Nb₃C₂S₂ in R-3m by r2SCAN -> atomic volume 15.1 Å^3/atom
Ba8Pt3 in R-3 by r2SCAN -> atomic volume 45.3 Å^3/atom